Computed values

Task: estimate the r2SCAN on HSE06 geometries result for a Ru atom occupying a Zr lattice site (RuZr) in monoclinic ZrO2 (charge +1, spin 3/2, about C1 symmetry, nucleus: O with 1 Ru at 2.04 Å and 3 Zr at 2.19 to 2.34 Å, 2.04 Å from the atom with the most spin) (remark: in a test radical the isotropic part was over 25% off the all-electron value).
Answer: a_iso(¹⁷O) -6.12 MHz and anisotropic ¹⁷O hyperfine coupling constant b (A∥ = a + 2b) 2.88 MHz

Q: What does PBEsol on HSE06 geometries give for N on O's site next to Zr on Hf's site in monoclinic HfO2 (P21/c) (charge 0, spin 1/2, on the O site with 3 Hf at a mean 2.08 Å, about C1 symmetry, nucleus: O with 3 Hf at 2.04 to 2.14 Å, 2.8 Å from the atom with the most spin) (remark: this charge is never the stable one)?
A: The a_iso(¹⁷O) is -7.06 MHz, the anisotropic ¹⁷O hyperfine coupling constant b (A∥ = a + 2b) is -7.04 MHz, the ¹⁷O CQ is -0.70 MHz and the Voronoi atomic spin population ρ is 0.045 electrons.

Task: estimate the r2SCAN on HSE06 geometries result for Ge on Al's site next to Zn on Al's site in α-Al2O3 (R-3c) (charge +1, spin 1/2, about C1 symmetry, nucleus: O with 3 Al at 1.86 to 1.95 Å and 1 Zn at 1.92 Å, 3.93 Å from the atom with the most spin) (remark: in a test radical the isotropic part was over 25% off the all-electron value).
Answer: a_iso(¹⁷O) -28.2 MHz and anisotropic ¹⁷O hyperfine coupling constant b (A∥ = a + 2b) -26.5 MHz